Ni4GeSi3 (space group Pm) (+1.5% uniaxial deformation along [100], cell otherwise fixed) was studied in GGA-PBE, where its average DOS within approximately ±0.2 eV of the Fermi level equals 0.306 states/eV per atom, its total energy per atom referenced to zero strain equals 2.272 meV/atom and its tension-positive uniaxial stress equals 3.886 GPa.
Within PBE+D3(BJ), VSnS3Se (space group P3m1) (-3.6% uniaxial strain along [1-100], other dimensions held) is found to have an average nearest-neighbor distance ⟨dNN⟩ of 2.469 Å, a minimum distance from Se to its nearest neighbors of 2.646 Å and a distance from selenium to the furthest atom in its first coordination sphere of 2.647 Å.